| crystal | space group | system | method | remark | Q_Bader(Nb), q = 0 [e] | Q_Bader(Nb), q = -1 [e] |
|---|---|---|---|---|---|---|
| Al7BN8 | Cm | Nb on Al's site, an ordered alloy, on the 4b site with 4 N neighbours at a mean 1.90 Å | r2SCAN | this charge state isn't settled | 1.73 | 1.23 |